ωB97M-V//ωB97X-D3(BJ) run on the gas-phase dissociative electron attachment e⁻ + CF2Cl2 → CF2Cl⁻ + Cl (remark: not checked against measurements) finished: thermochemical threshold energy at 0 K = 1.43 eV
r2SCAN-D4//ωB97X-D3(BJ) run on the gas-phase dissociative electron attachment e⁻ + MoOCl3 → MoOCl2⁻ + Cl (remark: not checked against measurements) finished: thermochemical threshold energy at 0 K = 1.66 eV
B2GP-PLYP-D3(BJ)//ωB97X-D3(BJ) run on gas-phase dissociative ionization e⁻ + NEtMe → CH3CH2NCH2 + H⁺ + 2 e⁻, parent molecule: ethylmethylaminyl radical (remark: not checked against measurements) finished: thermochemical threshold energy at 0 K = 14.98 eV
ωB97M-V//ωB97X-D3(BJ) run on the gas-phase dissociative electron attachment e⁻ + PMe2(SMe) → PMe2⁻ + SMe (remark: not checked against measurements) finished: thermochemical threshold energy at 0 K = 2.27 eV
r2SCAN-D4//ωB97X-D3(BJ) run on the gas-phase ion-pair formation e⁻ + Co(SiH3)(CO)4 → Co(CO)4⁺ + SiH3⁻ + e⁻ (remark: not checked against measurements; the double hybrid and the other functionals disagree; a ground state's spin is unsure) finished: thermochemical threshold energy at 0 K = 9.33 eV
B2GP-PLYP-D3(BJ)//ωB97X-D3(BJ) run on ion-pair production in the gas phase (e + GeH2(OH2) → H2O⁺ + GeH2⁻ + e) (remark: not checked against measurements) finished: thermochemical threshold energy at 0 K = 11.93 eV
CCSD(T)//ωB97X-D3(BJ) run on gas-phase ion-pair formation e⁻ + Me2S2 → CH3SSCH2⁺ (rearranged) + H⁻ + e⁻, parent molecule: dimethyl disulfide (remark: not checked against measurements) finished: thermochemical threshold energy at 0 K = 10.12 eV
B2GP-PLYP-D3(BJ)//ωB97X-D3(BJ) run on the gas-phase dissociative ionization e⁻ + MoO2Cl(NH2) → MoO2Cl⁺ + NH2 + 2 e⁻ (remark: not checked against measurements) finished: thermochemical threshold energy at 0 K = 13.09 eV